Crystal; Symmetry; System; Method; Remark; Result
reaction Ir(cod)(Cp)* + O* → Ir(Cp)* + cyclo[CH(O)CH2CH2CHCHCH2CH2CH]* on Ir(211); -; cod: 1,5-cyclooctadiene; RPBE//rev-vdW-DF2; "this method puts whole depositions too far uphill; an adsorbate's ring lies on the surface, and has nearly left its metal"; reaction energy at infinite separation of the adsorbed species -0.75 eV
amorphous In-Ga-Zn oxide (In:Ga:Zn = 5:1:3); -; "H atom (neighbours Zn at 1.62 Å (which has 3 O), In at 2.09 Å (5 O); nearest O at 2.58 and 2.62 Å) at an O vacancy holding one H (charge -1; as H on metal; the missing O was bonded to 3 In and 1 Zn; nearest metals In at 2.0 Å, In at 2.0 Å, Zn at 2.3 Å, In at 2.5 Å and In at 3.7 Å)"; r2SCAN; "such values missed their lab check, which had only other elements; a learned potential made the glass; it may ionize in a larger cell; metals trap two of the electrons, and in HSE06 such forms are almost never as stable as charge +1"; "²H quadrupole coupling C_Q (eQV_zz/h) 0.044 MHz; η (EFG) 0.50"
surface obtained by adding 4.4 Br atoms per nm² to bare Al(110); -; recoil ejection of AlBr from the surface, whole AlBr group kicked away from the surface along its normal, ligands shared with neighbours included, 7 Al-Al and 1 Br-Al surface bonds, Al 2.40 Å below the topmost atom, 0.90 nm² slab cell at 0 K, single trajectory, 2.917 eV recoil; r2SCAN molecular dynamics; -; "maximum pull-back force F_max(AlBr) 1.36 eV/Å; outward z-displacement of AlBr at the point of maximum force 0.680 Å; off-normal angle of the AlBr trajectory as it gets clear of the surface 10 °; in-plane COM kinetic energy of the outgoing AlBr as it escapes the surface 0.00 eV; kinetic part of the AlBr rovibrational energy at escape 0.07 eV; substrate kinetic energy as AlBr escapes from the surface 0.24 eV"
alpha-quartz SiO2; #154; complex of magnesium on the silicon site and fluorine on the oxygen site (MgSi–FO), μ_tot(q = +1) = 0 μB, μ_tot(q = 0) = 1 μB; HSE06; it has rearranged away from the named sites; "total mass-weighted distortion ΔQ (+1/0) 13.26 amu^½ Å; ΔR_max between charge states +1 and 0 1.63 Å"
an O vacancy with added F near the interface of amorphous HfO2 on amorphous Al2O3; -; 0.9 Å into the amorphous Al2O3 from interface 1; r2SCAN; "one site in one model; not checked against measurements"; binding energy (positive if bound) relative to interstitial F 5.5 Å into the amorphous Al2O3, Fermi level at the CBM of amorphous HfO2 -0.36 eV
reactant complex for gas-phase abstraction from Al(CH3)2Cl by CF3 to give Al(CH2)(CH3)Cl and CHF3; -; 2S+1 = 2; ωB97M-V//ωB97X-D3(BJ); not checked against measurements; 298 K enthalpy referenced to the isolated reactants -14.6 kJ/mol
gas-phase reaction WCl5 + cyclo[OSiH2OSiH2OSiH2OSiH2] → W(OSiH2OSiH2OSiH2OSiH2Cl)Cl4; -; "second reactant: a molecular model of a siloxane ring of four Si; surface modeled: silica"; ωB97M-V//ωB97X-D3(BJ); "not checked against measurements; the new group bends back onto the metal, which a surface may not allow; strong spin-orbit coupling is left out"; "ΔrH(298 K) -68.9 kJ/mol; reaction Gibbs energy ΔrG at 100 °C and 1 bar 4.4 kJ/mol; reaction Gibbs energy ΔrG at 200 °C and 1 bar 23.2 kJ/mol; reaction Gibbs energy ΔrG at 300 °C and 1 bar 41.6 kJ/mol; reaction Gibbs energy ΔrG at 400 °C and 1 bar 59.7 kJ/mol"
reaction SiH3N(CH3)2* → N(CH3)2* + SiH3* on Si-terminated IrSi(011) (axes b < a < c) precovered with 7.6 Cl per nm²; -; cell cross-section 1.57 nm^2; harmonic transition-state theory on RPBE//rev-vdW-DF2; "it may split as it lands; the layer rearranges into a higher form than its reference, and a lower one may exist; may be too fast, as any rise to the separated fragments isn't counted; the reactant is unbound in this method, so this means little"; "log10 of the forward rate constant in s⁻¹ at 200 °C -28.1; log10 of the forward rate constant in s⁻¹ at 300 °C -21.5; log10 of the forward rate constant in s⁻¹ at 400 °C -16.8"